1. ordered Sb₂S₁.₅Te₁.₅, isolated sheet: DFT (PBE) theoretical Eg^dir 1.070 eV
2. ordered Ge₀.₅Si₀.₅O₂ (space group P321), ε_biax = +2% in the (0001) plane: SCAN theoretical Eg^dir 4.504 eV